Calculated properties

Q: What does DFT (r2SCAN) give for Co4Mn19Se14 in P-4m2?
A: The bulk elastic modulus is 60 GPa.

Q: What does DFT (r2SCAN) give for strontium-intercalated graphite (SrC6)?
A: The density ρ is 3.33 g/cm3, the cohesion energy is 6.87 eV per atom and the density of states at the Fermi level is 0.221 per eV per atom.